We ran PBE on ordered In₀.₅Ga₀.₂₅Al₀.₂₅As (P4̄2m, no. 111) and found that its a-axis length is 5.948 Å and its unit-cell parameter c is 5.983 Å.
When an ultrathin sheet of ordered Hf₀.₅Zr₀.₅S₃ (Pm, no. 6) (1 layer) is calculated with PBE (remark: doubtful), the ionization potential (IP) is 6.1 eV.
We ran PET-OMAD-S+D3(BJ) (machine-learned potential) on ordered Al₀.₅Ga₀.₅BP₂ (P4̄2m, no. 111) and found that its formation energy per atom is -0.2 eV per atom.
We ran PBE on an ultrathin sheet of HfNb₃S₈ (P3̄m1, no. 164) (2 layers) and found that its workfunction is 5.4 eV.
We ran LDA on ScGe (Cmcm, no. 63) and found that its mean density of states in a window of roughly ±0.2 eV centred on EF is 0.531 states/eV per atom and its mean Fermi velocity ⟨vF⟩ is 4.280 10⁵ m/s.
We ran LDA on a substitutional Sb impurity at the S site in a sheet of MoS₂ (7.14% Sb) and found that its net spin magnetisation per cell is 1 μ_B and its highest spin magnetic moment among all atomic sites is 0.111 μ_B.
We ran PBE+D3(BJ) on ordered InP₀.₈Sb₀.₂ (I4̄, no. 82) and found that its calculated largest energy gap near the Fermi level is 0.421 eV and its calculated HOMO-LUMO gap is 0.421 eV.
When a neutral Cu interstitial in Cs2SiF6 (Fm-3m) (36-atom cell) is calculated with PBEsol, the net spin magnetisation per cell is 0.998 μ_B and the highest spin magnetic moment among all atomic sites is 0.317 μ_B.
When ordered Hf₂.₅Ti₀.₅CrN₄ (I4/mmm, no. 139) is calculated with r²SCAN, the total magnetic moment per atom is 0.4 μB per atom.
When neutral H at an interstitial site in SnC (P6₃mc, no. 186) (32-atom cell) is calculated with PBEsol (remark: doubtful: the moment doesn't fit the electron count, so bands are partly filled on this k-mesh), the net spin magnetisation per cell is 0.889 μ_B and the highest spin magnetic moment among all atomic sites is 0.230 μ_B.
When neutral Be on the Au site in AuBeSb (Cmc2₁, no. 36) (24-atom cell) is calculated with MS2, the mean density of states in a window of roughly ±0.4 eV centred on EF is 0.206 states/eV per atom.
We ran PBEsol on ordered Cd₀.₅Zn₀.₂₅Hg₀.₂₅S₀.₂₅Se₀.₇₅ (Pm, no. 6) and found that its average distance d_avg from Hg to the 4 nearest atoms is 2.651 Å and its average distance d_avg from Zn to the 4 nearest atoms is 2.439 Å.
When SrMgSe₂ (R3̄m, no. 166) (under -1.5% of biaxial strain in the (0001) plane ({111} on the underlying cubic axes)) is calculated with PBEsol, the a-axis length is 4.063 Å and the unit-cell parameter c is 20.37 Å.
We ran HSE06@PBE on an ultrathin sheet of Bi₃SbSe₂Te₄ (remark: doubtful) and found that its E_vac − E_CBM is 4.5 eV.
When neutral Cu on the Ag site in AgCuI₂ (P3m1, no. 156) (36-atom cell, from the pure elements) is calculated with PBE (remark: doubtful: it includes the strain energy of another functional's geometry), the formation energy is 0.0 eV.
When the (112̄0) ordered Sn₀.₂₅Ge₀.₇₅ surface (P3m1, no. 156) (6.2 Å film, hydrogen-capped) is calculated with PBEsol, the ionization potential (IP) is 4.9 eV.
When ordered HfMo₀.₅W₀.₅O₅ (Cm, no. 8) is calculated with r2SCAN+rVV10, the formation energy per atom is -2.8 eV per atom.
When a (112̄0)-oriented film of BaSi₂ (about 10 Å thick, with Sr for the outermost Ba) is calculated with WC, the calculated E_gap is 0.0 eV.
When ordered Bi₂Sn₁.₅Ge₀.₅O₇ (R3̄m, no. 166) is calculated with SevenNet-l3i5+D3(BJ) (machine-learned potential) (remark: doubtful: the cell and its end members may not have kept one structure), the excess enthalpy over a mechanical mixture of Fd3̄m Bi₂Sn₂O₇ and Fd3̄m Bi₂Ge₂O₇ is 0.018 meV atom⁻¹.
When B substituting for C (next to 6 V) in V3WC4 (Pm-3m) (25% B) is calculated with r²SCAN, the mean density of states in a window of roughly ±0.4 eV centred on EF is 0.493 states/eV per atom.
We ran PBEsol on GaBN2 (P3m1) and found that its calculated E_gap is 3.3 eV.
When neutral Si on the Ge site in GeSi₂N₄ (P2₁/m, no. 11) (28-atom cell) is calculated with HSE06@PBE, the calculated largest energy gap near the Fermi level is 5.053 eV and the calculated HOMO-LUMO gap is 5.053 eV.
When the (010) CoNiAs₂ surface (Pnnm, no. 58) (12.5 Å film) is calculated with PBE, the mean density of states in a window of roughly ±0.2 eV centred on EF is 0.615 states/eV per atom.
We ran LDA on the neutral Ga vacancy in Mn₂GaAl₂Ge (P4mm, no. 99) (24-atom cell, from the pure elements) (remark: doubtful: it includes the strain energy of another functional's geometry) and found that its formation energy is 2.7 eV.